{"compound": "α-cristobalite SiO2(101) with 4.9 single silanols per nm²", "system": "surface O atom (bonded to Si, and to Mo of the adsorbate; 0.5 Å below the adsorbate-free surface's top heavy atom) beside the adsorbed product of the step O-Mo(NtBu)2(NMe2)* + NH3 → O-Mo(NtBu)2(NH2)* + HNMe2 (earlier: Mo(NtBu)2(NMe2)2 binds at O-H and loses NMe2 as HNMe2), coverage 0.61 per nm²", "method": "r2SCAN+rVV10", "remark": "the product may have lower forms", "d(O–Si) [Å]": 1.60, "distance from surface O to the bonded Mo atom of the adsorbate [Å]": 1.92}